Calculated properties

Q: What does LDA give for wurtzite GaN with Li on 4.17% of the cation sites and Hf on 8.33% of the cation sites (stress-free, one quasi-random Ga42Hf4Li2N48 cell, uniform polarization reversal through the layered hexagonal structure) (remark: the same calculation in r2SCAN+rVV10 missed its lab check; real films switch at far lower fields)?
A: The intrinsic coercive field from the path's steepest slope (forward) is 31.8 MV/cm and the intrinsic coercive field from the path's steepest slope (backward) is 30.3 MV/cm.